DFT results

When the (110) face of YSc$_{4}$N$_{5}$ (I4/m) (20.4 Å film) is calculated with LAK, the electron affinity is 3.49 eV.
We ran PBE+D3(BJ) on BiSbSeTe$_{2}$ (R3m) and found that its lattice constant a is 4.243 Å and its unit cell dimension c is 29.38 Å.
We ran HSE on V substituting for Cd in CdHgSTe (P3m1) (under +0.8% of biaxial strain in the (0001) plane (on the ordered crystal's own axes), 11.1% V) and found that its calculated E$_{gap}$ (HOMO-LUMO) is 0.000 eV, its net magnetic moment of the simulation cell (spin only) is 3 μB and its largest atomic spin magnetic moment is 2.011 μB.
When the (10$\bar{1}$0) face of hcp Al (7.4 Å film) is calculated with r²SCAN, the work function is 4.24 eV. Experimentally, Al (Fm-3m) has a work function of 4.28 eV (clean metal electrode).